Simulation summary

a-SiO2 terminated by OH at an areal density of 4.1 nm⁻², band of the N-C stretch of CH3 bonded to N (mixed with the N-C stretch of CH2 bonded to C and N; one mode per cell) at the reacting site before the step O-H* + (O)2Hf(NEtMe)2* → (O)3Hf(NEtMe)* + HNEtMe (earlier: Hf(NEtMe)4 binds at O-H and loses NEtMe as HNEtMe, then the grafted group loses NEtMe as HNEtMe to another O-H), 1.5 nm² supercell by r²SCAN+rVV10 (remark: not checked against measurements; one small patch, and a learned potential made the glass) => per-cell infrared absorption intensity for light polarized normal to the surface 8.0 km/mol
otherwise H-terminated Si(110), band of the As-H stretch of AsH2 bonded to Ge (one mode per cell) at the reacting site after the step AsH3(g) → AsH2* + H* (at two bonded surface atoms (bare Ge and bare Ge)), 1.3 nm² supercell by DFT (PBEsol) (remark: not checked against measurements; the product may have lower forms) => per-cell infrared absorption intensity for light polarized normal to the surface 0.1 km/mol
(0001) surface of β-Si3N4 bearing 6.0 NH2 and 6.0 NH per square nanometer, band of the antisymmetric N-H stretch of NH2 bonded to Hf and Si (one mode per cell) at the reacting site after the step N-Hf(NH2)(NMe2)2* + NH3 → N-Hf(NH2)2(NMe2)* + HNMe2 (earlier: Hf(NMe2)4 binds at N-H and loses NMe2 as HNMe2, then NH3 replaces the grafted group's NMe2 with NH2, releasing HNMe2), 1.5 nm² supercell by r²SCAN+rVV10 (remark: not checked against measurements; the product may have lower forms) => per-cell infrared absorption intensity for light polarized normal to the surface 0.1 km/mol